First-principles data

β-Si3N4, H at an interstitial site, net spin 0 μB at charge +1 and 1 μB at charge 0, in a metastable form at charge 0 | HSE06 (remark: one charge is never the lowest (negative U); such values missed their lab check) | E_rel (q = +1, from the q = 0 geometry): 1.81 eV | S (q = +1, from the q = 0 geometry): 29 | effective phonon energy ħΩ in charge state +1, along the +1/0 configuration coordinate: 58 meV | effective phonon energy ħΩ in charge state 0, along the +1/0 configuration coordinate: 50 meV | emission FWHM at 0 K for hole capture in charge state 0: 0.86 eV
neutral Co atom interacting with a neutral La atom in vacuum, lowest electronic state found, spin-unrestricted | scalar-relativistic r²SCAN | number of unpaired electrons (nα − nβ) at r = 0.8 Å: 0.00 | number of unpaired electrons (nα − nβ) at r = 0.9 Å: 0.00 | number of unpaired electrons (nα − nβ) at r = 1 Å: 0.00 | number of unpaired electrons (nα − nβ) at r = 1.1 Å: 0.00 | number of unpaired electrons (nα − nβ) at r = 1.2 Å: 0.00 | number of unpaired electrons (nα − nβ) at r = 1.3 Å: 0.00
low-density non-crystalline InGaZnO4 (mass density 4.75 g/cm³), O atom (bonded to 2 Ga and 1 Zn; 3.89 Å from the defect) at interstitial H (charge +1; as a hydroxyl; nearest metals Ga at 2.4 Å, Ga at 2.6 Å, Zn at 2.7 Å, Zn at 2.9 Å and In at 3.2 Å) | r2SCAN (remark: not checked against measurements; a learned potential made the glass; without the cell's charged background, about 0.2 eV higher per unit of positive charge; with the core hole its sign may differ) | ΔEB(O 1s, initial state) with respect to the pristine-film O average: 0.88 eV | initial-state ΔBE(O 1s) vs. the same atom without the defect: 0.23 eV
Cl-terminated Ge(111), reaction H2(g) + Cl* → H* + HCl(g) (exchange with a surface group; the two bonds swap partners) at a surface Ge atom, 1.25 nm² cell | r²SCAN+rVV10 | d(H-Ge) of the new bond, product: 1.53 Å